Q: What does G0W0 with the Bethe-Salpeter equation (from r2SCAN) give for MgPtO3 [R-3] (remark: estimated for the indirect exciton, with the direct one at 3.02 eV)?
A: The calculated optical gap by G0W0 and the Bethe-Salpeter equation is 2.90 eV.

Task: estimate the hybrid DFT (HSE06) result for HgP2 [P63/mmc].
Answer: calculated band gap 0.49 eV